Within HSE06+D3, gamma-CuI [F-43m] is found to have a formation energy of -0.27 eV atom⁻¹. Experiment gives it a formation enthalpy of -67.8 kJ/mol (marshite, 298 K).